Calculated properties

Q: What does TM give for Zr₃MoSe₆ (space group #148)?
A: The net magnetization is 0.2 Bohr magnetons per atom.

Q: What does PBEsol give for CaCuFeGe₂ (space group #119) (+2.4% (001) biaxial strain) (remark: not the ground state)?
A: The net magnetization is 0.4 Bohr magnetons per atom.

Task: estimate the r2SCAN+SOC result for IrRh₆In (space group #123).
Answer: cell volume per atom 14 Å3/atom

Task: estimate the r2SCAN+D3(BJ) result for CClN (space group #107) (1.5 GPa).
Answer: calculated E_g (direct) 5.371 eV

Q: What does LDA give for RhPt₂Cu₄Ni (space group #139) (-1.5% biaxial strain in (001), no Poisson relaxation)?
A: The average DOS within approximately ±0.2 eV of the Fermi level is 1.312 states/eV per atom.

Q: What does HSE06 give for Sc₅Ag₄Cd (space group #123)?
A: The cell volume per atom is 21 Å3/atom.

Q: What does PBEsol give for LaNi₂O₄ (space group #88)?
A: The lowest optical phonon frequency at Γ (imaginary shown as negative) is 122.1 cm⁻¹.

Task: estimate the HSE06+D3(BJ) result for TaCl₃Br (space group #12).
Answer: lowest optical phonon frequency at Γ (imaginary shown as negative) 34.35 cm⁻¹